With HSE06 on r2SCAN geometries, we obtain for an O atom (bonded to 2 Ga and 1 Zn at 1.81 to 1.93 Å) in amorphous InGaZnO4 generated with a cooling rate of 270 K/ps (defect-free, quenched sample 8) (remark: such values missed their lab check; a learned potential made the glass) a quadrupole coupling C_Q of ¹⁷O of 5.88 MHz.